{"formula": "cubic boron arsenide(110) slab", "sg": "F-43m", "case": "10.2 Å slab", "xc": "GGA-PBEsol", "EA [eV]": 4.83}
{"formula": "CdH4MgO4", "sg": "C2/m", "xc": "vdW-DF-C09", "heat of formation [eV atom⁻¹]": -1.53}
{"formula": "CoCu", "sg": "P2/m", "xc": "GGA-PBE", "remark": "doubtful: it includes the strain energy of another functional's geometry", "heat of formation [eV atom⁻¹]": 0.16}
{"formula": "orthorhombic calcium chloride", "sg": "Pnnm", "xc": "HSE06@PBE", "calculated maximum bandgap in the neighbourhood of the Fermi energy [eV]": 7.219, "calculated gap between the highest occupied and lowest unoccupied levels [eV]": 7.219, "measured": "band gap = 10.5 eV (single crystal, XPS and quantum yield)"}
{"formula": "MnP-type platinum monogermanide", "xc": "r2SCAN+rVV10", "near-Fermi-level density of states (DOS, window half-width ≈ 0.2 eV) [states/eV per atom]": 0.235}
{"formula": "NiPdSi2(010) slab", "sg": "P21/m", "case": "5.1 Å slab", "xc": "GGA-PBEsol", "avg. NN distance rNN [Å]": 2.268, "separation of the film's two opposite outermost atomic planes [Å]": 3.373, "shortest interatomic distance d_min [Å]": 2.203}
{"formula": "ordered WS1.5Se0.5", "sg": "Pm", "case": "ultrathin sheet, 1-layer", "xc": "rev-vdW-DF2", "remark": "doubtful: it includes the strain energy of another functional's geometry", "heat of formation [eV atom⁻¹]": -0.84}
{"formula": "PbZr3O8", "sg": "Cmmm", "xc": "SevenNet-0+D3(BJ) (machine-learned potential)", "mean atomic volume [Å³/atom]": 13.4}
{"formula": "LuN3Sc2(10-10) slab", "sg": "P-3m1", "case": "8.4 Å slab", "xc": "GGA-PBEsol", "avg. NN distance rNN [Å]": 2.080, "separation of the film's two opposite outermost atomic planes [Å]": 6.904, "shortest interatomic distance d_min [Å]": 1.970}
{"formula": "SnPb3Ge4", "sg": "Amm2", "xc": "PET-MAD-S 1.6 (machine-learned potential)", "mean atomic volume [Å³/atom]": 31.4}
{"formula": "Cd2AsPSe6", "sg": "R3", "case": "sheet, 2 layers", "xc": "rVV10", "avg. NN distance rNN [Å]": 2.412, "thickness between the outermost atoms [Å]": 10.41, "mean interlayer distance [Å]": 6.742}
{"formula": "AgBiIP(11-20) slab", "sg": "R3m", "case": "4.1 Å slab", "xc": "HSE", "calculated VBM–CBM gap [eV]": 1.32}